Computed values

When Ti4Ni4In2BiSb (I-4) (-1.5% biaxial strain in the (001) plane, other dimensions held) is calculated with PBEsol (remark: without LO-TO splitting), the highest-frequency Γ mode without LO–TO splitting is 282 cm⁻¹.
When monoclinic YTl2BiSe3S (Pm) is calculated with PBEsol, the cell volume per atom is 27.7 Å^3/atom.